Within N12-SX, germanium-III is found to have a calculated smallest direct gap of 0.987 eV.